First-principles data

Ga1 O3 Sc1 (space group R-3c) / r2SCAN / mean electron mass: 1.44 electron masses
Kr (space group Fm-3m) / r2SCAN+D4 / mean electron mass: 0.47 electron masses [experimental value: Kr (solid, Fm-3m): electron mass 0.5 m_e (from Wannier series of methyl iodide impurity, impurity absorption spectra)]
Ag2 Hf1 Se3 (space group C2/m), at 1 GPa / PBEsol (remark: doubtful) / mean electron mass: 1.95 electron masses
C3H5N9 (space group P-1), +2% biaxial strain in the (001) plane, other dimensions held / HISS / mean electron mass: 2.11 electron masses
Au1 O2 Y1 (space group P6_3/mmc), +1.5% uniaxial strain along [11-20] / AM05 / mean electron mass: 0.44 electron masses
C4H8N10O8 (space group P-1), at 4.5 GPa / rVV10 (remark: doubtful) / mean electron mass: 4.04 electron masses
Au1 Cu1 F2 Pb2 S2 (space group P-4m2) / r2SCAN / mean electron mass: 0.40 electron masses
Hf2SnSSe5 (space group P3m1), +1% biaxial strain in the (0001) plane / r2SCAN+D3(BJ) / mean electron mass: 0.46 electron masses
NaTaO3 (space group Cmmm) / AM05 / mean electron mass: 0.47 electron masses
AsSe (space group P21/c), at 4 GPa / rev-vdW-DF2 / mean electron mass: 0.33 electron masses
Ag4 S1 Se3 Te4 Y4 (space group Pm), +1.8% shear strain between [001] and [010] / PBEsol (remark: doubtful) / mean electron mass: 0.61 electron masses
B1 Ga1 N2 (space group Aem2), at 4 GPa / LDA / mean electron mass: 0.75 electron masses
Bi1 S2 (space group C2/m) / r2SCAN / mean electron mass: 0.54 electron masses
O1-NiO2 (space group P-3m1), +2.25% shear strain between [11-20] and [1-100] / LDA (remark: doubtful) / mean electron mass: 0.64 electron masses
Hf2 S7 Se1 Zr2 (space group P3m1), -1% uniaxial strain along [0001] / r2SCAN / mean electron mass: 0.68 electron masses
Co1 In1 Mg1 Zr1 (space group F-43m) / PBEsol / mean electron mass: 1.25 electron masses
La2YIn3S6 (space group C2/m), +2.25% biaxial strain in the (010) plane / WC (remark: doubtful) / mean electron mass: 0.92 electron masses
Ba2Sr2Se3Te (space group I4/mmm) / TM / mean electron mass: 0.39 electron masses
C3BrN (space group P21/m), at 2 GPa / rev-vdW-DF2 / mean electron mass: 0.83 electron masses
Hf1 S6 Sn1 Zr1 (space group P3m1) / r2SCAN / mean electron mass: 0.60 electron masses
La2 O6 W1 (space group Pmn2_1), -1.5% biaxial strain in the (001) plane / PBEsol / mean electron mass: 1.39 electron masses
Ge3 Pb1 Se2 Te2 (space group Fmm2) / HSE06 / mean electron mass: 0.20 electron masses
Ag1 Ca1 F1 Te1 (space group P4/nmm) / TASK / mean electron mass: 0.37 electron masses
As1 B1 (space group P4_2/mnm), on the lattice of BP / HSE06 / mean electron mass: 0.31 electron masses
Cl6 Mg2 Pb1 (space group P-31m) / PBEsol / mean electron mass: 0.83 electron masses
Hf1 Pt1 S4 (space group P1), at 6 GPa / LDA / mean electron mass: 0.58 electron masses
Cs1 Sb1 Te2 (space group R3m), +1.2% shear strain between [0001] and [11-20] / LDA / mean electron mass: 0.14 electron masses
alpha-CF4 (space group C2/c), at 3 GPa / rVV10 / mean electron mass: 0.65 electron masses
Cs2 Si1 Zn1 (space group Cmcm), -2% biaxial strain in the (001) plane / PBEsol (remark: doubtful) / mean electron mass: 0.57 electron masses
Cd1 La1 P1 S1 (space group R-3m), +3.6% shear strain between [0001] and [1-100] / PBEsol / mean electron mass: 0.19 electron masses
anatase (TiO2), +1.5% shear strain between [001] and [110] / GFN1-xTB (tight binding) (remark: doubtful) / mean electron mass: 1.07 electron masses [experimental value: unstrained TiO2 (anatase, I41/amd): electron mass 1 m_e (single crystal)]
Se2 Sr2 Te1 (space group I4/mmm) / AM05 / mean electron mass: 0.30 electron masses